Computed values

formula	space group	system	theory	remark	result
amorphous Ga-Zn oxide (Ga:Zn = 2:1)	-	O atom (bonded to 1 Ga and 2 Zn; 3.23 Å from the defect) at interstitial H (charge -1; as a hydroxyl; nearest metals Ga at 2.4 Å, Ga at 2.5 Å, Ga at 2.6 Å, Ga at 2.8 Å and Zn at 3.0 Å)	HSE06 on r²SCAN geometries	such values missed their lab check; a learned potential made the glass; metals trap two of the electrons; includes a lasting rearrangement of the glass; the sign means little, as η is near 1	quadrupole coupling C_Q of ¹⁷O -4.41 MHz
amorphous In-Ga-Zn-O (In:Ga:Zn = 4:1:1)	-	metal with a share of the trapped electrons at interstitial H (charge -1; with two electrons trapped on metals)	r²SCAN ΔSCF	not checked against measurements; a learned potential made the glass; most sites may ionize in a larger cell; some sites include a lasting rearrangement of the glass; most sites are probably less stable than at charge +1	scatter (1σ) of the core-level Zn 2p binding-energy shift (over 4 sites where that is Zn) 0.21 eV
the aqueous cleavage of the Sn-O bond of Sn(OH)3-OSn(OH)3 (a cluster model of SnO2) by F⁻	-	4 further explicit waters, etchant at 1 mol/L, a path on which the metal first binds the new group	r²SCAN-D4/SMD//B3LYP-D4	this method missed its lab check; includes the metal's uptake of water; the metal may hold too few waters; forms with a further bridge, which can be much lower, were left out	Gibbs energy of the reactant complex relative to the separated reactants (25 °C) -114.6 kJ/mol; Gibbs energy of the first transition state relative to the separated reactants (Sn-F forms, 25 °C) -83.8 kJ/mol; Gibbs energy of the intermediate relative to the separated reactants (with the bond whole and a new group other than water on the metal, 25 °C) -149.4 kJ/mol; Gibbs energy of the second transition state relative to the separated reactants (Sn-O breaks, 25 °C) -93.3 kJ/mol; Gibbs energy of the product complex relative to the separated reactants (25 °C) -126.3 kJ/mol
a-InGaZnO4 (6.9 OH/nm²)	-	band of the Si-H stretch of SiH2 bonded to two O (the higher in wavenumber of 2 such; one mode per cell) at the reacting site after the step O-H* + O-SiH2(NHtBu)* → (O)2SiH2* + tBuNH2 (earlier: SiH2(NHtBu)2 binds at O-H and loses NHtBu as tBuNH2), lateral cell size 1.2 nm²	rev-vdW-DF2	not checked against measurements; one small patch, and a learned potential made the glass; the product may have lower forms	infrared intensity (per cell, field normal to the surface) 96 km/mol
bare InP(110)	-	Hf atom (bonded to 3 N and 5 C) of intact adsorbed HfCp(NMe2)3, coverage 0.68 per nm²	HSE06 ΔSCF on r²SCAN+rVV10 geometries	not checked against measurements; less sure for a transition metal in a compound	core-level Hf 4f7/2 binding-energy shift (relative to Hf bonded to 3 N and 5 C in gaseous HfCp(NMe2)3) 0.64 eV
4H-silicon carbide	-	Sc–vacancy defect pair (Sc_Si–v_C), 4H polytype, charge -1, on the C site with 4 Si at 1.88 to 1.90 Å and the Si site with 4 C at 1.88 to 1.89 Å, atom: C with 3 Si at 1.82 to 1.84 Å and 1 Sc at 2.15 Å, 2.1 Å from the defect	r²SCAN ΔSCF	such values missed their lab check; the ground state's spin is unsure	core-level C 1s binding-energy shift (relative to the same site in the perfect crystal) -1.37 eV; core-level C 1s binding-energy shift (relative to the mean over C's sites in the perfect crystal) -1.39 eV; initial-state part of the C 1s shift (relative to the same site in the perfect crystal) -1.26 eV; final-state (screening) part of the C 1s shift (relative to the same site in the perfect crystal) -0.11 eV
AlN(10-10), with one NH2 on each top Al and one H on each top N	-	band of the N-H stretch of hydrogen-bonded NH bonded to three Al (one mode per cell) at the reacting site after the step N-H* + N-Hf(NH2)3* → (N)2Hf(NH2)2* + NH3 (earlier: HfCl4 binds at N-H and loses Cl as HCl, then NH3 replaces the grafted group's Cl with NH2, releasing HCl (three times)), 0.9 nm² cell	r²SCAN+rVV10	the product may have lower forms	mean length of the stretching bonds 1.035 Å; Cartesian force constant between the bond's two atoms (along the bond) 33.7 eV/Å²; hydrogen-bond length from H to N 2.11 Å
β-gallium oxide	-	Ni interstitial (Ni_i), orientation-averaged, defect charge +2, spin moment 2 μ_B, neglecting scattering by free electrons and holes	r²SCAN + T-matrix and Boltzmann transport	this method missed its lab check on dopants that give free carriers; the defect's scattering is probably a little low; leaves out scattering by the defect's spin or reorientation	threshold defect concentration (lowering the lattice thermal conductivity at 300 K by 10%) 2.8e+19 cm⁻³; threshold defect concentration (lowering the lattice thermal conductivity at 300 K by 50%) 5e+20 cm⁻³
Pt2Al3	P-3m1	free-standing 0.75 nm diameter [10-10] nanowire, 20 atoms per repeat, as Al12Pt8	r2SCAN meta-GGA	partly reconstructed from the ideal cut; a lower structure may have been missed	mean change in bond length on relaxing from the ideal cut 7.6 %; largest distance between nuclei across the wire 7.5 Å
hexagonal niobium nitride	P-6m2, #187	Sb dissolved, rich limits from the elemental reference phases or the onset of spontaneous vacancy formation, neglecting secondary compound phases	PBEsol on r²SCAN geometries	the same calculation in r2SCAN missed its lab check	equilibrium activation energy of diffusion by Nb vacancies, from its most stable site (Nb-rich) 6.47 eV; equilibrium activation energy of diffusion by Nb vacancies, from its most stable site (N-rich) 3.80 eV
hydroxylated hexagonal La2O3(0001), with 10.0 OH per nm²	-	reaction O-TaCl4* + H2O → O-TaCl3(OH)* + HCl (co-reactant's ligand exchange; following O-H* + TaCl5 → O-TaCl4* + HCl; the grafted Ta is bonded to two O of the surface; one surface proton has also moved), 1.20 nm² cell	transition-state theory on RPBE//r²SCAN+rVV10	r2SCAN+rVV10 missed its lab check on barriers; a lower path may exist; the saddle may be that of another motion	log10 of the rate of crossing the barrier in s⁻¹ (from the gas at 1 Torr, per free site, 100 °C) -4.2; log10 of the rate of crossing the barrier in s⁻¹ (from the gas at 1 Torr, per free site, 200 °C) -2.7; log10 of the rate of crossing the barrier in s⁻¹ (from the gas at 1 Torr, per free site, 300 °C) -1.8; log10 of the rate of crossing the barrier in s⁻¹ (from the gas at 1 Torr, per free site, 400 °C) -1.1
H interstitial defect in amorphous SnO2	-	-	HSE06 hybrid DFT	a learned potential made the glass; not checked against measurements	standard deviation over sites of the lowest single-hop barrier (charge +1, the proton moves to another O) 0.31 eV
amorphous In-Ga oxide (In:Ga = 2:1)	-	O atom (bonded to 2 In and 2 Ga; to 1 In and 2 Ga without the defect; 3.25 Å from the defect) at an O vacancy holding one H (charge -1; as H on metal; the missing O was bonded to 2 In and 1 Ga; nearest metals Ga at 1.6 Å, In at 1.9 Å, In at 2.4 Å, In at 3.1 Å and Ga at 3.1 Å)	HSE06 on r²SCAN geometries	such values missed their lab check; a learned potential made the glass; metals trap two of the electrons, and in HSE06 such forms are almost never as stable as charge +1	quadrupole coupling C_Q of ¹⁷O 2.37 MHz
single antimony adatom at the B-type step edge, with its triangular microfacet, on ruthenium (0001)	-	-	transition-state theory on r²SCAN+rVV10 with PBEsol's prefactor	this method missed its lab check on barriers; the program warned about an electronic state; the slab's magnetism may be an artefact; the prefactor is assumed, and may be tenfold off	rate per path of descending the step by exchange (25 °C) 0.014 s⁻¹; rate per path of descending the step by exchange (100 °C) 9.7 s⁻¹; rate per path of descending the step by exchange (250 °C) 17000 s⁻¹; rate per path of descending the step by exchange (400 °C) 1e+06 s⁻¹
clean surface of Al2O3 in the amorphous phase	-	surface Al atom (bonded to 4 O, and to N of the adsorbate; 1.2 Å below the adsorbate-free surface's top heavy atom) beside intact adsorbed pyridine, surface coverage 0.90 nm⁻²	r²SCAN ΔSCF on r²SCAN+rVV10 geometries	one small patch, and a learned potential made the glass; a bond of the surface opens	core-level Al 2p3/2 binding-energy shift (relative to the substrate's own line) 0.37 eV; initial-state part of the Al 2p3/2 shift (relative to the substrate's own line) 0.37 eV; final-state (screening) part of the Al 2p3/2 shift (relative to the substrate's own line) 0.00 eV
magnesium oxide	-	Ge replacing Mg (Ge_Mg), total spin moment of 0 μB in the +2 charge state and 1 μB in the +1 charge state	HSE06 hybrid DFT	one charge is never the lowest (negative U)	transition level above valence band (+2/+1) 4.51 eV; transition level below conduction band (+2/+1) 2.03 eV
CuYP2Se6 monolayer isostructural with monolayer CuInP2S6	-	relaxed from a polar start, dipole up	DFT-LDA	not checked against measurements; another form is lower than the polar one	lattice constant 6.367 Å; thickness between its outer atomic planes 3.46 Å; out-of-plane 2D polarization (positive upward) 1.97 pC/m; electrostatic potential step (vacuum above minus below) 0.223 V
non-crystalline HfO2 carrying 6.7 fluorine atoms per nm² of surface	-	surface Hf atom (bonded to 5 O and F; 4.0 Å below the adsorbate-free surface's top heavy atom) beside reacted SiCl4 (split into Cl3Si (on O) and Cl (on Hf)), surface coverage 0.84 nm⁻²	PBEsol ΔSCF on r²SCAN+rVV10 geometries	its lab check passed, but had no case like this; one small patch, and a learned potential made the glass; the surface is metastable, as it has a lower form; its calibration, in a metal, may not carry over; other products may be lower; less sure for a transition metal in a compound	core-level Hf 4f7/2 binding energy (from the vacuum level of the adsorbate-free surface, calibrated to one measured line) 22.16 eV
single O vacancy in the near-interface region of an amorphous SiO2/(-201)-oriented β-Ga2O3 structure	-	2-coordinated site (all Si) in amorphous SiO2, 5.7 Å away from interface 1	HSE06 hybrid DFT	one site in one model; a metastable level; this method missed its lab check; includes rebonding	vertical level above valence band of β-Ga2O3 (charge +1 to 0) 3.22 eV; relaxation energy after the vertical transition (charge +1 to 0) 2.36 eV; mass-weighted displacement ΔQ between the charge states (+1/0) 3.7 amu^½ Å
cubic trimolybdenum silicide	Pm-3n, #223	La diffusion via vacancies, substituting for Mo, as a complex with a vacant Mo site	r2SCAN meta-GGA	not checked against measurements	solute-vacancy binding energy (positive if they attract) 3.15 eV
RuCp2 adsorbed on fluorinated wurtzite ZnO(0001), with 5.6 bridging F per nm²	-	molecularly adsorbed at 0.92 per nm²	HSE06-D3//r²SCAN+rVV10	not checked against measurements; the slab has an unscreened polarization field; a bond of the surface opens	adsorption energy (negative if bound) -1.24 eV
reaction Ru(chd)(CO)* → Ru(chd)* + CO* on Ru/Si-terminated CsCl-type RuSi(110) precovered with 14.4 Si per nm²	-	0.97 nm² cell, chd: 1,3-cyclohexadiene	RPBE//rev-vdW-DF2	the saddle has no imaginary mode on a rigid slab	energy of the transition state less that on the clean surface, both relative to the gas 0.23 eV
Pt_4 on single-layer MoSe2	-	lowest total energy among the structures sampled, no cluster-surface reaction	rev-vdW-DF2	the same calculation in r2SCAN+rVV10 missed its lab check	binding energy per atom against isolated adatoms (positive if bound) 0.86 eV; energy to detach one atom as an isolated adatom 1.69 eV; energy per atom relative to the bulk metal 2.11 eV; energy to split into adsorbed clusters of 2 and 2 atoms 2.89 eV
Al(CH3)3* on Al–Sc-terminated Al3Sc(111) with 3.0 preadsorbed Cp groups per nm²	-	simulation cell of 2.03 nm² in the surface plane	RPBE//rev-vdW-DF2	the same calculation in rev-vdW-DF2 missed its lab check on clean surfaces; the surface itself rearranges; may include a further rebuilding of the surface	adsorption energy (negative if bound) 0.19 eV